Computed values

formula, symmetry, functional, mean atomic volume [Å^3/atom]
SnGe2Si, Cm, vdW-DF-C09, 25.6
ScInN2, P3m1, PBEsol, 14.8